First-principles data

α-cristobalite SiO2(101) with 4.9 single silanols per nm², band of the Si-O stretch of O bonded to Hf and Si (one mode per cell) at the reacting site after the step O-H* + HfCp(NMe2)3 → O-Hf(NMe2)3* + CpH, 1.6 nm² cell
functional: r²SCAN+rVV10
remark: not checked against measurements; the product may have lower forms
I_IR per cell (E ⊥ surface): 290 km/mol